PrAg7O12 (space group Im-3, No. 204), +2.25% uniaxial strain along [110] by DFT-r2SCAN => average DOS within approximately ±0.4 eV of the Fermi level 0.314 states/eV per atom, E_strain 2.371 meV per atom, applied uniaxial stress (σ > 0 for tension) 2.834 GPa
Zr6AlGa2N3 (space group C2/m) by DFT-PBEsol => average DOS within approximately ±0.4 eV of the Fermi level 0.375 states/eV per atom
Ge5Se7 (space group C2/m) by DFT (LDA) (remark: doubtful) => average DOS within approximately ±0.4 eV of the Fermi level 0.324 states/eV per atom
InSb4Se7 (space group P-3m1, No. 164), on the lattice of InSb4Te7 by r²SCAN+rVV10 => average DOS within approximately ±0.4 eV of the Fermi level 0.266 states/eV per atom
Ge5Si10C (space group P3m1, No. 156), -1% biaxial strain in the (0001) plane by DFT-PBEsol => average DOS within approximately ±0.4 eV of the Fermi level 0.090 states/eV per atom, E_strain 2.738 meV per atom, average in-plane normal stress (+ tensile, − compressive) -2.154 GPa
Zr3Pt4Ge4 (space group Immm, No. 71), on the lattice of Zr3Ni4Ge4 by DFT-r2SCAN => average DOS within approximately ±0.4 eV of the Fermi level 0.252 states/eV per atom
ordered MoPdGe0.5Si0.5 (space group Pmc21, No. 26) by HSEsol => average DOS within approximately ±0.4 eV of the Fermi level 0.459 states/eV per atom
C16H8Br8GaS4Se8 (space group C2/c), +0.5% uniaxial strain along [001] by DFT (LDA) => average DOS within approximately ±0.4 eV of the Fermi level 0.072 states/eV per atom
ordered TaMo0.5W0.5S4 (space group Pmm2, No. 25) by HSE06+D3(BJ) => average DOS within approximately ±0.4 eV of the Fermi level 0.288 states/eV per atom
AuSn2 (space group Pbca, No. 61) by DFT-PBEsol => average DOS within approximately ±0.4 eV of the Fermi level 0.352 states/eV per atom
Rh4AuMg3 (space group Cmmm, No. 65) by BEEF-vdW => average DOS within approximately ±0.4 eV of the Fermi level 0.891 states/eV per atom
TiMoSi6C8 (space group R3m) by DFT-r2SCAN => average DOS within approximately ±0.4 eV of the Fermi level 0.139 states/eV per atom